tetragonal SrO2 (I4/mmm) by r²SCAN → effective mass of electrons 0.59 m₀
monoclinic Ba2Mg2Sb3 (C2/m), under uniaxial strain of +0.5% in the [001] direction by r²SCAN (remark: doubtful) → effective mass of electrons 0.47 m₀
hexagonal SrO (P63/mmc) by MS0 → effective mass of electrons 0.73 m₀ [experiment: SrO (Fm-3m): electron mass 0.77 m_e (polaron, Hall mobility)]
KAu2P (I-42d), -0.75% biaxial strain in the (001) plane by MGGAC (remark: doubtful) → effective mass of electrons 0.19 m₀
triclinic C9H9ClN2O2 (P-1) by rVV10 (remark: doubtful) → effective mass of electrons 2.86 m₀
monoclinic C2H4N2S2 (P21/c) by r2SCAN+D3(BJ) → effective mass of electrons 1.29 m₀
trigonal ordered Ge0.2Sn0.8S1.4Se0.6 (P3m1) by r2SCAN+rVV10 → effective mass of electrons 0.50 m₀
PbSnSe2 (Amm2) by rVV10 → effective mass of electrons 0.12 m₀
scheelite-type CaMoO4 by AM05 → effective mass of electrons 2.59 m₀
monoclinic C3H9ClSi (P21/m), at a pressure of 1 GPa by r2SCAN+D3(BJ) → effective mass of electrons 0.55 m₀
Zn5S3Se2 (Cm) by LDA → effective mass of electrons 0.12 m₀
HgInBr4 (P-1), on the lattice of HgGaBr4 by r2SCAN+D3(BJ) → effective mass of electrons 0.84 m₀
monoclinic ordered Mg2TeI1.5Br0.5 (Cm) by r2SCAN+D3(BJ)-ATM (remark: doubtful) → effective mass of electrons 0.36 m₀
monoclinic BaSbSe2F (P21/c) by r2SCAN+D3(BJ) → effective mass of electrons 0.45 m₀
tetragonal ordered MgS0.375Se0.5Te0.125 (P4/mmm) by PBEsol → effective mass of electrons 0.35 m₀
Kr (Im-3m), at 2 GPa by HSE06+D3 → effective mass of electrons 0.41 m₀ [experiment: Kr (solid, Fm-3m) at ambient pressure: electron mass 0.5 m_e (from Wannier series of methyl iodide impurity, impurity absorption spectra)]
monoclinic Bi3AsS3Te3 (Pm) by r2SCAN+rVV10 → effective mass of electrons 0.33 m₀
beta-tridymite SiO2 (P63/mmc) by r²SCAN → effective mass of electrons 0.60 m₀ [experiment: SiO2 (amorphous): electron mass 0.5 m_e (film, tunnelling effective mass, thermally grown thin oxide, Fowler-Nordheim tunnelling)]
monoclinic ordered Cs0.5Rb0.5Ag3Te2 (C2/m), under uniaxial strain of -0.8% in the [001] direction by r²SCAN → effective mass of electrons 0.68 m₀
monoclinic C2H5O3Re (P21/c), at a pressure of 6 GPa by SG4 → effective mass of electrons 3.03 m₀
Al6AsP5 (Cm), +1% uniaxial strain along [001] by r²SCAN → effective mass of electrons 0.32 m₀
Na2SrSe2 (P-3m1), -1% biaxial strain in the (11-20) plane by HSE06 → effective mass of electrons 0.24 m₀
Mg2RuH6 (Fm-3m), at 3 GPa by LDA → effective mass of electrons 0.67 m₀
rhombohedral ordered Sr0.5Ca0.5SO4 (R-3), under uniaxial strain of +1.6% in the [0001] direction by HSE06 → effective mass of electrons 0.49 m₀